Simulation summary

compound & system & theory & remark & result \\
\hline
clean cobalt (0001) surface & ordered monolayer of the alkyne C10H18 (R-C≡CH → RCC* + ½ H2, R = octyl), 5.44 molecules/nm², 2 per cell & r2SCAN+rVV10 on rev-vdW-DF2 geometries & not checked against measurements & SAM formation energy per molecule vs the unfunctionalized surface and gas-phase precursor (negative if exothermic) -2.50 eV; work function of the bare surface 5.13 eV \\
clean α-Al$_2$O$_3$(0001) surface & ordered monolayer of the amine C18H39N (R-NH2 → RNH2*, R = octadecyl), 5.11 molecules/nm², 1 per cell & optB88-vdW on rev-vdW-DF2 geometries & not checked against measurements & SAM formation energy per molecule vs the unfunctionalized surface and gas-phase precursor (negative if exothermic) -3.51 eV \\
clean molybdenum (110) surface & ordered monolayer of the thiol C11H24S (R-SH → RS* + ½ H2, R = undecyl), 4.77 molecules/nm², 1 per cell & r2SCAN+rVV10 on rev-vdW-DF2 geometries & not checked against measurements & SAM formation energy per molecule vs the unfunctionalized surface and gas-phase precursor (negative if exothermic) -3.49 eV; work function of the bare surface 4.76 eV \\
bare monoclinic WO3(001) & ordered monolayer of the alcohol C10H5F17O (R-OH → RO* + H*, R = 1H,1H,2H,2H-perfluorodecyl, H* on a surface anion), 1.84 molecules per nm², 1 per cell & rev-vdW-DF2 & not checked against measurements; protons moved, so the layer isn't quite the equation's product & SAM formation energy per molecule vs the unfunctionalized surface and gas-phase precursor (negative if exothermic) -1.85 eV; area-normalized reaction energy with respect to the uncoated substrate and the vapor (negative values favorable) -3.4 eV/nm² \\